Calculations on the (11-20) facet of trigonal ordered Ga0.5Al0.5P (P3m1, #156) (d_slab = 5.8 Å) with GGA-PBEsol (remark: doubtful: it includes the strain energy of another functional's geometry) yield a surface energy γ of 0.9 J/m².
As measured, TiO2 (rutile, P42/mnm) has a mean surface energy of 2.2 J/m² (anhydrous surface). With GGA-PBEsol, we obtain for the (100) facet of titania(B) (d_slab = 5.8 Å) (remark: doubtful: a label or description may not fit the structure that was computed) a surface energy γ of 1.5 J/m².
With DFT-LDA, we obtain for the (010) surface of PtPdTe4 (C2/m) (4.0 Å film) (remark: doubtful: it includes the strain energy of another functional's geometry) a surface energy γ of 0.8 J/m².
Calculations on the (001) surface of ThPd (Pnma) (8.7 Å film) with r2SCAN meta-GGA yield a surface energy γ of 1.4 J/m².
Calculations on the (010) facet of monoclinic ordered Sb2S1.5Te1.5 (Cm, #8) (d_slab = 4.1 Å) with SevenNet-l3i5 (machine-learned potential) yield a surface energy γ of 0.1 J/m².
With GGA-PBEsol, we obtain for the (11-20) facet of trigonal In2NP (P3m1, #156) (d_slab = 7.6 Å) a surface energy γ of 0.5 J/m².
Calculations on the (11-20) facet of rhombohedral ordered CdSe0.2Te0.8 (R3m, #160) (d_slab = 9.1 Å) with GGA-PBEsol yield a surface energy γ of 0.3 J/m².
With MACE-MPA-0 (machine-learned potential), we obtain for the (11-20) surface of HfMoC (P3m1) (4.7 Å film) a surface energy γ of 2.5 J/m².
With GGA-PBE, we obtain for the (010) facet of orthorhombic PdSn (d_slab = 4.0 Å) a surface energy γ of 0.8 J/m².
When HfC (phase not stated) is measured, the mean surface energy is 1.825 J/m² (1773 K, multiphase equilibrium). Calculations on the (110) facet of NaCl-type hafnium monocarbide (d_slab = 9.7 Å) with GGA-PBE (remark: doubtful: it includes the strain energy of another functional's geometry) yield a surface energy γ of 3.7 J/m².
With GGA-PBE, we obtain for the (010) facet of monoclinic AlAs2B3P2 (Cm, #8) (d_slab = 5.1 Å) (remark: doubtful: it includes the strain energy of another functional's geometry) a surface energy γ of 0.9 J/m².
Calculations on the (111) facet of α-lithia (d_slab = 8.0 Å) with GGA-PBE yield a surface energy γ of 0.5 J/m².